* magnesium cadmium bromide (Mg₂CdBr₆) (space group P3̄1m): r²SCAN+rVV10 shifted to the HSE06 gap onset of direct absorption at 1 per μm 4.83 eV, computed onset above band gap 0.17 eV, onset of direct absorption at 10 per μm 5.30 eV, direct absorption at 589 nm 0.00 per μm, efficiency of an ideal solar cell 0.5 μm thick by direct absorption 0.0 %
* BaNb2O6 (space group P4/m): r²SCAN shifted to the HSE06 gap onset of direct absorption at 1 per μm 3.93 eV, computed onset above band gap 0.71 eV, onset of direct absorption at 10 per μm 4.20 eV, direct absorption at 589 nm 0.00 per μm, efficiency of an ideal solar cell 0.5 μm thick by direct absorption 0.1 %